| Crystal | Case | Theory | Remark | log10 of the net rate per site in s⁻¹ at 150 °C, for this reaction in the absence of competing ones | log10 of the net rate per site in s⁻¹ at 250 °C, for this reaction in the absence of competing ones | log10 of the net rate per site in s⁻¹ at 350 °C, for this reaction in the absence of competing ones |
|---|---|---|---|---|---|---|
| methylated amorphous SiO₂ with 2.8 Si-CH₃/nm² and 1.4 OH/nm² (model of SiOCH) | reaction O-H* + RuCp2 → O-Ru(C5H5)* + CpH (RuCp2 = bis(cyclopentadienyl)ruthenium) at a full inhibitor layer of butylphosphonic acid (bound by BuPO3H2 + OH* → PC4H10O3* + H2O; 0.7 per nm²), 1.45 nm² supercell, gas pressure 10 Pa | transition-state theory on r2SCAN+rVV10 | not checked against measurements; one patch of a glass that a learned potential made; the slab may have a lower form; with estimated vibrations | -26.0 | -20.2 | -16.2 |